- CaCdO2 (Pnma), La atom occupying a Ca lattice site: a hydrogen-like model (on r²SCAN's band mass) (remark: a hydrogen-like estimate) depth of the deepest CTL from the closest band edge (HSE06 hybrid functional) 0.01 eV, ionisation energy of the La donor (E_CBM − ED) from HSE06 0.01 eV
- α-SnS (Pnma), Cl atom occupying a S lattice site: a hydrogen-like model (on r²SCAN+rVV10's band mass) (remark: a hydrogen-like estimate) depth of the deepest CTL from the closest band edge (HSE06 hybrid functional) 0.00 eV, ionisation energy of the Cl donor (E_CBM − ED) from HSE06 0.00 eV
- GaV3O9 (C2/c), H at an interstitial site: the study of a defect in HSE06 (with r²SCAN's lattice and size correction) depth of the deepest CTL from the closest band edge (HSE06 hybrid functional) 1.35 eV, Hi donor depth below the CBM, calculated with the HSE06 hybrid functional 1.35 eV, HSE06 defect formation energy of interstitial hydrogen in the +1 charge state (Fermi level at the VBM, H2 gas reservoir) -2.76 eV